Calculated properties

Q: What does mBEEF give for the (100) surface of B5N4P (space group I-4) (6.0 Å film) (remark: doubtful: it includes the strain energy of another functional's geometry)?
A: The surface energy σ is 2.75 J/m².